Computed values

r2SCAN+rVV10 predicts that VP5O15 (Pc) has a mean Bader basin volume (V) of 6.8 Å³, a mean Bader basin volume (P) of 2.9 Å³ and a mean Bader basin volume (O) of 15.7 Å³. DFT (r2SCAN) gives CuAcIO6 (C2, #5) a Curie Weiss temperature of 3.0 K. DFT (r2SCAN) gives Zn2Cu (Cmcm, #63) a states at the Fermi level of 0.23 per eV per atom. DFT (r2SCAN) predicts that Ti4ZnGa5 (P4/m) has a nearest neighbours (Ti–Ga) of 2.63 Å, a nearest neighbours (Ga–Ga) of 2.64 Å and a nearest neighbours (Zn–Ga) of 2.70 Å.